crystal & space group & method & total magnetic moment per atom [μB per atom] \\
\hline
NaMo3Te3 & P6_3/m & r²SCAN+rVV10 & 0.00 \\